Computed values

| compound | system | method | remark | result |
|---|---|---|---|---|
| gaseous BMeI2 | name: diiodo(methyl)borane | B2GP-PLYP-D3(BJ)//ωB97X-D3(BJ) | - | first vertical ionization energy 9.17 eV |
| gaseous BH2(NMe2) | name: (dimethylamino)borane | r2SCAN-D4//ωB97X-D3(BJ) | this method's mean absolute error is over its lab check's limit | first vertical ionization energy 9.42 eV |
| gaseous Rh(NMe2) | name: (dimethylamido)rhodium | CCSD(T)//ωB97X-D3(BJ) | not checked against measurements | first vertical ionization energy 6.87 eV; vertical electron affinity EA_v 0.77 eV; adiabatic electron affinity 0.82 eV; negative-ion vertical detachment energy 0.90 eV |
| gaseous WF5(NCO) | name: pentafluoro(isocyanato)tungsten | r2SCAN-D4//ωB97X-D3(BJ) | not checked against measurements | first vertical ionization energy 12.08 eV; first adiabatic ionization energy 11.21 eV; vertical electron affinity EA_v 2.48 eV; adiabatic electron affinity 2.87 eV; negative-ion vertical detachment energy 3.30 eV |
| gaseous AlMe3(NMe3) | name: trimethyl(trimethylamine)aluminium | ωB97M-V//ωB97X-D3(BJ) | not checked against measurements | first vertical ionization energy 8.85 eV; first adiabatic ionization energy 7.83 eV |
| gaseous Ta(GeH3)Cl4 | name: tetrachloro(germyl)tantalum | B2GP-PLYP-D3(BJ)//ωB97X-D3(BJ) | not checked against measurements | first vertical ionization energy 9.47 eV; adiabatic ionisation energy to the rearranged cation 8.24 eV; vertical electron affinity EA_v 1.91 eV; adiabatic electron affinity 2.31 eV; negative-ion vertical detachment energy 2.68 eV |
| gaseous IrH | name: iridium monohydride | B2GP-PLYP-D3(BJ)//ωB97X-D3(BJ) | not checked against measurements | first vertical ionization energy 8.82 eV; first adiabatic ionization energy 8.82 eV |
| gaseous Te(OH)(OiPr) | name: hydroxo(isopropoxo)tellurium | PBE0-D3(BJ)//ωB97X-D3(BJ) | not checked against measurements | first vertical ionization energy 8.18 eV; first adiabatic ionization energy 7.81 eV; adiabatic electron affinity 1.16 eV; negative-ion vertical detachment energy 2.63 eV |
| gaseous GaH(OH)2 | name: hydridodihydroxogallium | CCSD(T)//ωB97X-D3(BJ) | not checked against measurements | first vertical ionization energy 11.58 eV; first adiabatic ionization energy 10.77 eV; adiabatic electron affinity 0.21 eV; negative-ion vertical detachment energy 1.29 eV |
| gaseous PtO3 | name: platinum trioxide | B2GP-PLYP-D3(BJ)//ωB97X-D3(BJ) | not checked against measurements; the double hybrid and the other functionals disagree | first vertical ionization energy 11.94 eV |
| gaseous Pt(C2H4)(CO)2 | name: dicarbonyl(ethylene)platinum | B2GP-PLYP-D3(BJ)//ωB97X-D3(BJ) | not checked against measurements | first vertical ionization energy 9.38 eV; first adiabatic ionization energy 8.55 eV; vertical electron affinity EA_v 0.21 eV; adiabatic electron affinity 0.39 eV; negative-ion vertical detachment energy 0.40 eV |
| gaseous SiCl2(OH2) | name: aquadichlorosilicon | CCSD(T)//ωB97X-D3(BJ) | not checked against measurements | first vertical ionization energy 9.25 eV; first adiabatic ionization energy 8.18 eV; adiabatic electron affinity for forming the anion as weakly bound fragments 1.17 eV; VDE (anion optimizes to a loose complex of fragments) 1.84 eV |
| gaseous GaF3(NCMe) | name: (acetonitrile)trifluorogallium | ωB97M-V//ωB97X-D3(BJ) | not checked against measurements; probably too low, as the hole spreads too widely | first vertical ionization energy 13.02 eV |
| gaseous AsHF | name: fluorohydridoarsenic | r2SCAN-D4//ωB97X-D3(BJ) | not checked against measurements | first vertical ionization energy 9.48 eV; first adiabatic ionization energy 9.41 eV; vertical electron affinity EA_v 1.02 eV; adiabatic electron affinity 1.13 eV; negative-ion vertical detachment energy 1.20 eV |
| gaseous GaH2(AsH3) | name: (arsine)dihydridogallium | B2GP-PLYP-D3(BJ)//ωB97X-D3(BJ) | not checked against measurements | first vertical ionization energy 6.76 eV; first adiabatic ionization energy 5.88 eV; vertical electron affinity EA_v 0.50 eV; adiabatic electron affinity 1.02 eV; negative-ion vertical detachment energy 1.41 eV |
| gaseous CClBr2I | name: dibromochloroiodomethane | PBE0-D3(BJ)//ωB97X-D3(BJ) | - | first vertical ionization energy 9.41 eV |
| gaseous InCl3(thf) | name: trichloro(tetrahydrofuran)indium | r2SCAN-D4//ωB97X-D3(BJ) | not checked against measurements | first vertical ionization energy 9.99 eV; first adiabatic ionization energy 9.70 eV; vertical electron affinity EA_v 0.27 eV; adiabatic electron affinity for forming the anion as weakly bound fragments 1.65 eV; VDE (anion optimizes to a loose complex of fragments) 3.65 eV |
| gaseous TiH2F | name: fluorodihydridotitanium | ωB97M-V//ωB97X-D3(BJ) | not checked against measurements; an electronic state is unsure | first vertical ionization energy 9.19 eV; adiabatic ionisation energy to the rearranged cation 7.50 eV; vertical electron affinity EA_v 0.88 eV; adiabatic electron affinity 1.17 eV |
| gaseous SiH3(NMe2) | name: (dimethylamino)silane | PBE0-D3(BJ)//ωB97X-D3(BJ) | not checked against measurements | first vertical ionization energy 8.37 eV; first adiabatic ionization energy 7.92 eV |
| gaseous ZrF2(NMe2) | name: (dimethylamido)difluorozirconium | PBE0-D3(BJ)//ωB97X-D3(BJ) | not checked against measurements | first vertical ionization energy 6.83 eV; first adiabatic ionization energy 6.68 eV; vertical electron affinity EA_v 0.43 eV; adiabatic electron affinity 0.48 eV; negative-ion vertical detachment energy 0.51 eV |
| gaseous ZrCp(NH2)3 | name: triamido(cyclopentadienyl)zirconium | B2GP-PLYP-D3(BJ)//ωB97X-D3(BJ) | not checked against measurements | first vertical ionization energy 8.53 eV; first adiabatic ionization energy 7.76 eV |
| gaseous GeBrI2 | name: bromodiiodogermyl radical | B2GP-PLYP-D3(BJ)//ωB97X-D3(BJ) | not checked against measurements | first vertical ionization energy 8.39 eV; first adiabatic ionization energy 7.68 eV; adiabatic electron affinity 3.72 eV |
| gaseous NiClBr | name: bromochloronickel | PBE0-D3(BJ)//ωB97X-D3(BJ) | not checked against measurements | first vertical ionization energy 10.65 eV; adiabatic electron affinity 2.87 eV |
| gaseous MgH(NEtMe) | name: (ethylmethylamido)hydridomagnesium | CCSD(T)//ωB97X-D3(BJ) | not checked against measurements | first vertical ionization energy 7.53 eV; first adiabatic ionization energy 7.27 eV; adiabatic electron affinity 0.21 eV; negative-ion vertical detachment energy 0.86 eV |